Compound & Symmetry & Case & Method & Result \\
\hline
SrGeAs₂ & I4̄2d, tetragonal & - & HSE06+D3 & net magnetization 0.0 μB per atom \\
Na₂SbAsSe₄ & P1̄, triclinic & - & r²SCAN+rVV10 & crystal density 4.39 g/cc; formation energy with respect to competing phases 15 meV/atom; atomization energy per atom 3.05 eV/atom \\
OsSc₄Cl₄ & C2/c, monoclinic & - & r²SCAN+rVV10 & heat of formation -1.7 eV/atom \\
palladium disulfide & P2₁/c, monoclinic & temperature: 600, bands: hse06, carriers: electrons, doping: 19 & perturbation theory (r²SCAN) & ε_inf specified in the AMSET settings 12.3 \\